Simulation summary

Q: What does r2SCAN molecular dynamics give for the recoil ejection of HfS from the surface of initially bare monoclinic HfO2(-111), then modified (O replaced by S: 3.1 per nm²) (kick along the outward normal to the group HfS as a whole with ligands that it shared with its neighbours, which has 4 Hf-O, 1 Hf-S and 1 S-Hf bonds to the surface and whose Hf lies 1.48 Å below the highest atom, 1.31 nm² cell at 0 K, one trajectory after a recoil of 17.27 eV, the departing fragment being the kicked atoms with any ligands that hung on them, less any that have broken away) (remark: may be off, as the trajectory didn't conserve energy well)?
A: The peak retarding force on the leaving fragment is 5.64 eV/Å and the upward displacement of the departing fragment at the peak retarding force is 0.65 Å.